orthorhombic ScInS₃ in Cmc2₁, wavelength: 1550 | at 1550 nm, r2SCAN carried to HSE06's gap by Miller's rule | max. d_eff (phase-matched, λ = 1550 nm) 10.68 pm/V | phase-matched figure of merit d_eff²/n³ at 1550 nm 7.42 pm²/V² | orientationally averaged second-order non-linear coefficient d for a 1550 nm pump 9.45 pm/V | largest nonlinear optical coefficient d at 1550 nm with all waves polarised in the same direction 13.47 pm/V
monoclinic Rb₂HgSnS₄ in C2 | at 1550 nm, r2SCAN carried to HSE06's gap by Miller's rule | max. d_eff (phase-matched, λ = 1550 nm) 9.74 pm/V | maximum SHG coefficient d for all-parallel polarizations at 1550 nm 15.88 pm/V | orientationally averaged second-order non-linear coefficient d for a 1550 nm pump 8.92 pm/V | phase-matched figure of merit d_eff²/n³ at 1550 nm 10.89 pm²/V²